Ti$_{4}$SnN$_{2}$O(11$\bar{2}$0) (No. 187), d$_{slab}$ = 6.1 Å | DFT (PBEsol) | work function: 3.61 eV
ZnRh₅Mg₂B₂ (#127), Cd atom occupying a Mg lattice site, on 1 of 8 sublattice sites | r2SCAN meta-GGA | lattice constant a: 9.352 Å | lattice constant c: 2.908 Å | mean distance from the doped site to its 15 nearest neighbours: 2.860 Å | change in volume per atom: 0.473 %
BaRhIrSn$_{2}$ (No. 129), Ag-for-Rh substitution, Ag doping level: 10% | DFT (PBEsol) | density of states within about 0.4 eV of the Fermi level: 0.674 states/eV per atom
K$_{2}$Cu$_{2}$GeS$_{4}$ (No. 13), Si-for-Ge substitution, 1-in-4 replacement | WC (remark: doubtful: it includes the strain energy of another functional's geometry) | substitution energy: -1.17 eV